## gas-phase dissociative ionization e⁻ + BBr3(PMe3) → BBr3 + PMe3⁺ + 2 e⁻
PBE0-D3(BJ)//ωB97X-D3(BJ) results
remark: not checked against measurements
0 K thermochemical threshold energy: 9.25 eV

## gas-phase dissociative ionization e⁻ + BH2(OEt) → BH(OEt) + H⁺ + 2 e⁻
r²SCAN-D4//ωB97X-D3(BJ) results
remark: not checked against measurements
0 K thermochemical threshold energy: 17.82 eV

## dipolar dissociation (DD) channel e⁻ + HfCl2Br2 → Cl⁻ + [HfClBr2]⁺ + e⁻ (gas phase)
r²SCAN-D4//ωB97X-D3(BJ) results
remark: not checked against measurements
0 K thermochemical threshold energy: 9.31 eV

## the gas-phase ion-pair formation e⁻ + HfCl3(NMe2) → HfCl2(NMe2)⁺ + Cl⁻ + e⁻
r²SCAN-D4//ωB97X-D3(BJ) results
remark: not checked against measurements
0 K thermochemical threshold energy: 8.55 eV

## BBr2 + H⁻ channel of DEA to gaseous BHBr2
ωB97M-V//ωB97X-D3(BJ) results
remark: not checked against measurements
0 K thermochemical threshold energy: 3.70 eV

## the gas-phase dissociative electron attachment e⁻ + Ir(O2CH) → Ir⁻ + O2CH
PBE0-D3(BJ)//ωB97X-D3(BJ) results
remark: not checked against measurements; a ground state's spin is unsure
0 K thermochemical threshold energy: 1.58 eV

## the gas-phase dissociative ionization e⁻ + InMe(nBu) → In(nBu) + CH3⁺ + 2 e⁻
ωB97M-V//ωB97X-D3(BJ) results
remark: not checked against measurements
0 K thermochemical threshold energy: 10.91 eV

## gas-phase dissociative ionization e⁻ + n-C3F7 → C3F6⁺ + F + 2 e⁻, parent molecule: heptafluoropropyl radical
B2GP-PLYP-D3(BJ)//ωB97X-D3(BJ) results
remark: not checked against measurements
0 K thermochemical threshold energy: 12.89 eV

## the gas-phase dissociative electron attachment e⁻ + SrCl → Sr + Cl⁻
ωB97M-V//ωB97X-D3(BJ) results
remark: not checked against measurements
0 K thermochemical threshold energy: 0.56 eV

## dipolar dissociation (DD) channel e⁻ + MgH2 → H⁻ + [MgH]⁺ + e⁻ (gas phase)
ωB97M-V//ωB97X-D3(BJ) results
remark: not checked against measurements
0 K thermochemical threshold energy: 9.16 eV

## the gas-phase dissociative ionization e⁻ + ZrCl3(NHtBu) → ZrCl2(NHtBu) + Cl⁺ + 2 e⁻
r²SCAN-D4//ωB97X-D3(BJ) results
remark: not checked against measurements
0 K thermochemical threshold energy: 18.05 eV

## gas-phase dissociative electron attachment e⁻ + MoCp(OH)2 → MoCp(OH)⁻ + OH
r²SCAN-D4//ωB97X-D3(BJ) results
remark: not checked against measurements; a ground state's spin is unsure
0 K thermochemical threshold energy: 3.47 eV

## the gas-phase ion-pair formation e⁻ + α-terpinene → C10H15⁺ (SMILES C[C](C)C1=CC=C(C)CC1) + H⁻ + e⁻, parent molecule: 1-isopropyl-4-methyl-1,3-cyclohexadiene
CCSD(T)//ωB97X-D3(BJ) results
remark: not checked against measurements
0 K thermochemical threshold energy: 8.83 eV

## the gas-phase dissociative electron attachment e⁻ + Ta(NEt)Cl3 → Ta(NEt)Cl2⁻ + Cl
ωB97M-V//ωB97X-D3(BJ) results
remark: not checked against measurements
0 K thermochemical threshold energy: 3.40 eV

## the gas-phase ion-pair formation e⁻ + CBrI2 → CBrI⁺ + I⁻ + e⁻
PBE0-D3(BJ)//ωB97X-D3(BJ) results
remark: not checked against measurements
0 K thermochemical threshold energy: 7.35 eV

## the gas-phase dissociative electron attachment e⁻ + Ru(CO)2(PF3) → Ru(CO)(PF3)⁻ + CO
ωB97M-V//ωB97X-D3(BJ) results
remark: not checked against measurements
0 K thermochemical threshold energy: -0.01 eV